Calculations on W at the Σ7 (321)[-111] symmetric tilt grain boundary in fcc Ir (substituting on the most compressed Ir site, one solute atom per 0.83 nm²) with r2SCAN (remark: this method missed its lab check) yield a segregation energy from a substitutional site in bulk Ir (negative if bound) of -0.01 eV.